First-principles data

When the Ge–N complex (Ge_Si–N_O) in quartz (SiO2) (space group No. 154) (defect charge +1, C1 point symmetry) is calculated with RPBE at r²SCAN's lattice, the N–Si bond length at the defect is 1.780 angstrom.